{"formula": "Al2Sc", "sg": "P6_3/mmc", "case": "Ta_{Sc} center, 1 out of 12", "xc": "r²SCAN+SOC", "substitution energy [eV]": 1.00}
{"formula": "Sn2Au3Sr", "sg": "P-1", "case": "neutral V_{Au} center (12-fold site), 24-atom cell, chemical potentials of the pure elements", "xc": "PET-OMat-S (machine-learned potential)", "defect formation enthalpy ΔH_f [eV]": 0.31}
{"formula": "ordered InP0.5As0.25Sb0.25", "sg": "P3m1", "case": "(11-20) facet, thickness t = 4.3 Å", "xc": "PET-OMat-S+D3(BJ) (machine-learned potential)", "γ_surf [J/m^2]": 0.53}
{"formula": "ZnAg3Sc2Mg2", "sg": "P-4m2", "xc": "AM05", "remark": "doubtful: it includes the strain energy of another functional's geometry", "formation energy [eV/atom]": -0.28}